## the transition state of the gas-phase silylation Al(CH3)2Cl + SiHCl3 → Al(SiCl3)(CH3)2 + HCl, singlet path
ωB97X-D3(BJ) results
H-Cl distance (forming bond): 1.43 angstrom
Mayer bond order of the incipient H···Cl bond: 0.59

## pristine Ru(0001), reaction Ru(EtCp)2 → C14H17Ru* + H* (by C-H scission; Ru(EtCp)2 = bis(ethylcyclopentadienyl)ruthenium) at a full inhibitor layer of 3-hexyne (bound by hexyne → C6H9* + ½ H2; 3.2 per nm²), less one molecule per cell,, 10 Pa gas pressure, 1.57 nm² cell
transition-state theory on rev-vdW-DF2//r²SCAN+rVV10 results
remark: not checked against measurements; assumes that the H is carried off; with estimated vibrations
common logarithm of the net per-site reaction rate in s⁻¹ at 150 °C, competition from other reactions ignored: -3.0
common logarithm of the net per-site reaction rate in s⁻¹ at 250 °C, competition from other reactions ignored: -2.8
common logarithm of the net per-site reaction rate in s⁻¹ at 350 °C, competition from other reactions ignored: -2.5

## SiO$_{2}$ in non-crystalline form, one HF molecule, at the migration bottleneck of one glass model, inside a ring with 10 Si and 10 O members, centred 2.34 Å from the nearest atom before gas insertion, tightest contact 1.68 Å from guest H to host O
r²SCAN+rVV10 results
remark: a learned potential made the glass
hop length: 4.9 angstrom
maximum net displacement of a glass atom in the jump over the barrier: 0.4 angstrom
E$_{TS}$ − E(shallower site) for that single hop at coarser settings: 0.37 eV
single-hop migration barrier from the deeper site (coarser settings): 0.48 eV

## the aqueous reaction HF + Zn(OH)(OSn(OH)3)(H2O)2 → Sn(OH)4 + ZnF(OH)(H2O)2, undissociated molecules at 1 mol/L in pure water, no explicit solvent
DLPNO-CCSD(T)/CBS//B3LYP-D4 plus ωB97M-V/SMD solvation results
remark: checked against only a few measurements; the continuum hydrates HF too weakly
Gibbs free energy change for the reaction at 25 °C: -50.6 kJ mol⁻¹